At the r2SCAN ΔSCF level, a defect pair of a niobium dopant on a zirconium site and a strontium dopant on a zirconium site in baddeleyite (zirconia) (charge -1, atom: Sr with 7 O at 2.28 to 2.45 Å, part of the defect) (remark: such values missed their lab check, which had only other elements) shows a Sr 3d core-level shift with respect to Sr_Zr in the -2 charge state of 0.27 eV, a Sr 3d BE shift due to initial-state effects, relative to the Sr-on-Zr defect at q = -2 of 0.27 eV and a final-state contribution to the Sr 3d core-level shift relative to Sr on the Zr site in charge state -2 of 0.00 eV.

According to HSE06 ΔSCF on r2SCAN geometries, a defect pair of a lanthanum dopant on a strontium site and an oxygen monovacancy in antiferrodistortive strontium titanate (charge +3, on the O site with 2 Ti at 1.96 Å and 4 Sr at 2.67 to 2.85 Å, atom: Sr with 12 O at 2.62 to 3.07 Å, 4.8 Å from the defect) (remark: such values missed their lab check, which had only other elements) has a Sr 3d core-electron binding energy shift (ΔCEBE) relative to the pristine lattice of 0.08 eV.

According to PBEsol ΔSCF on r2SCAN geometries, a defect pair of a silicon dopant on a lanthanum site and a strontium dopant on a lanthanum site in hexagonal lanthanum oxide in P-3m1 (charge 0, atom: Sr with 7 O at 2.41 to 2.90 Å, part of the defect) (remark: such values missed their lab check, which had only other elements) has a Sr 3d core-level shift with respect to Sr_La in the -1 charge state of 0.22 eV.